Formula  Space group  System  Functional  Remark  Result
beta-silicon nitride  -  substitutional Pb on the Si site (Pb_Si), charge -1, spin 1/2, about Cs symmetry, nucleus: Si with 4 N at 1.65 to 1.76 Å, 3.04 Å from the atom with the most spin, mean of 2 alike  hybrid DFT (HSE06)  this charge is never the stable one; the isotropic part lacks core polarization  isotropic ²⁹Si hyperfine coupling a 8.46 MHz; axial ²⁹Si hyperfine coupling b (A∥ = a + 2b) -0.73 MHz
HZO (HfZrO₄)  Pc, #7  N in an interstitial position (Nᵢ), M_tot = 0 μ_B at q = +1, M_tot = 1 μ_B at q = 0  DFT (r2SCAN)  such values missed their lab check  relaxation energy (charge +1, from the geometry of charge 0) 1.36 eV
regular Ge-Ge bond site near the interface in model 2 of the GeO₂/Ge(001) stack  -  0.0 Å into the Ge from interface 1, total charge +1, reaction: Ge-H-Ge → Ge-Ge + H on a nearby anion  HISS  one path at one site in one model; not checked against measurements  forward barrier 1.65 eV
hexagonal boron nitride  -  N vacancy (V_N), M_tot = 0 μ_B at q = +1, M_tot = 1 μ_B at q = 0  DFT (r2SCAN)  such barriers missed their lab check, and real ones can be far lower  classical capture barrier from the configuration-coordinate curves (hole capture at charge 0) 1.18 eV; Marcus capture barrier (hole capture at charge 0) 1.43 eV